DFT results

With SOGGA, we obtain for AuGe2P4Si in Fmm2 (remark: doubtful: it relaxed to a cell whose proportions differ from the given one's by over 8%) a density of states within about 0.2 eV of the Fermi level of 0.183 states/eV per atom.
Calculations on NbRh in Pm-3m (in the MnRh lattice) with MS2 yield a density of states within about 0.2 eV of the Fermi level of 1.465 states/eV per atom and a mean Fermi velocity of 4.610 10⁵ m/s.
With r2SCAN+rVV10, we obtain for CoMnNi5Pt in P4/mmm a density of states within about 0.2 eV of the Fermi level of 0.912 states/eV per atom, a spin polarisation near the Fermi level of -66.40 % and a largest spin moment on one atom of 3.637 μB.
With DFT (PBEsol), we obtain for Te in Pm-3m (P = 3 GPa) a density of states within about 0.2 eV of the Fermi level of 0.526 states/eV per atom, a mean Fermi velocity of 16.46 10⁵ m/s, a Drude plasma energy (mean over directions) of 11.27 eV and a resistivity times mean free path, ρλ (mean over directions) of 6.398 10⁻¹⁶ Ω m².
With LDA (VWN), we obtain for AuCuNNi2 in P4/mmm a density of states within about 0.2 eV of the Fermi level of 0.532 states/eV per atom.
With MS-PBEl, we obtain for AuNi3 in Pm-3m a density of states within about 0.2 eV of the Fermi level of 1.338 states/eV per atom, a mean Fermi velocity of 2.599 10⁵ m/s, a spin polarisation near the Fermi level of -76.81 % and a largest spin moment on one atom of 0.707 μB.
With AM05+SOC, we obtain for FeHfRuSc in F-43m a density of states within about 0.2 eV of the Fermi level of 0.963 states/eV per atom.
With DFT (PBEsol), we obtain for AsBiPSbTi4 in P2/m a density of states within about 0.2 eV of the Fermi level of 0.640 states/eV per atom.